Co3Al2Si (space group P4/mmm)
functional: GGA-PBEsol
lowest Γ-point phonon frequency excluding acoustic modes (imaginary reported as negative): 153.8 cm⁻¹

Ag1 Fe2 Pd8 (space group C2/m, monoclinic)
functional: GGA-PBEsol
lowest Γ-point phonon frequency excluding acoustic modes (imaginary reported as negative): 95.84 cm⁻¹

C4 N1 Zr5 (space group Immm, orthorhombic)
functional: PET-OMat-S (machine-learned potential)
lowest Γ-point phonon frequency excluding acoustic modes (imaginary reported as negative): 133.4 cm⁻¹

WCrFeAl (space group F-43m)
functional: r²SCAN
lowest Γ-point phonon frequency excluding acoustic modes (imaginary reported as negative): 173.0 cm⁻¹

I6 Mg2 V1 (space group P-31m, trigonal)
functional: PET-OMat-S+D3(BJ) (machine-learned potential)
lowest Γ-point phonon frequency excluding acoustic modes (imaginary reported as negative): 59.25 cm⁻¹

Mg3 Rh4 V1 (space group P4/mmm, tetragonal)
functional: GGA-PBEsol
lowest Γ-point phonon frequency excluding acoustic modes (imaginary reported as negative): 85.38 cm⁻¹

V4CuTe8 (space group F-43m)
functional: PET-OMat-S (machine-learned potential)
lowest Γ-point phonon frequency excluding acoustic modes (imaginary reported as negative): 67.50 cm⁻¹

MgPdGa (space group P-62m)
functional: GGA-PBEsol
lowest Γ-point phonon frequency excluding acoustic modes (imaginary reported as negative): 88.53 cm⁻¹

Mg1 Ti2 Zr3 (space group P4/mmm, tetragonal)
functional: EAM (force field)
lowest Γ-point phonon frequency excluding acoustic modes (imaginary reported as negative): 70.28 cm⁻¹

Cu2 In1 Mg1 (space group P63/mmc, hexagonal)
functional: GGA-PBEsol
lowest Γ-point phonon frequency excluding acoustic modes (imaginary reported as negative): 66.34 cm⁻¹

C2 In1 S1 Sc4 (space group P-6m2, hexagonal)
functional: GGA-PBEsol
lowest Γ-point phonon frequency excluding acoustic modes (imaginary reported as negative): 64.07 cm⁻¹

Hf1 Se4 V1 (space group P21/m, monoclinic)
functional: rVV10
lowest Γ-point phonon frequency excluding acoustic modes (imaginary reported as negative): 45.45 cm⁻¹

Hf2 S6 Sn1 (space group P-31m, trigonal)
functional: PET-OMat-S+D3(BJ) (machine-learned potential)
lowest Γ-point phonon frequency excluding acoustic modes (imaginary reported as negative): 45.45 cm⁻¹

Ga1 La1 Pd2 (space group P63/mmc, hexagonal)
functional: GGA-PBEsol
lowest Γ-point phonon frequency excluding acoustic modes (imaginary reported as negative): 51.86 cm⁻¹

As1 In5 N2 Sb2 (space group Cm, monoclinic)
functional: GGA-PBEsol
lowest Γ-point phonon frequency excluding acoustic modes (imaginary reported as negative): 35.52 cm⁻¹

Au3 Pd4 Sn2 (space group C2/m, monoclinic)
functional: GGA-PBEsol
lowest Γ-point phonon frequency excluding acoustic modes (imaginary reported as negative): 42.27 cm⁻¹